Simulation summary

B8O3S6 (space group C2) (spin-paired calculation) was studied in r2SCAN+rVV10, where its ΔHf equals -1.1 eV/atom.